First-principles data

r2SCAN+rVV10 shifted to the HSE06 gap predicts that C9H8N2O7S (P-1) has an E_onset (direct absorption, α = 1/μm) of 2.85 eV, a theoretical E_onset − E_g of 0.03 eV, an E_onset (direct absorption, α = 10/μm) of 2.93 eV, a direct absorption coefficient at 589 nm of 0.00 per μm and a limiting efficiency of a 0.5-micrometre-thick solar cell based on the direct absorption spectrum of 6.2 %.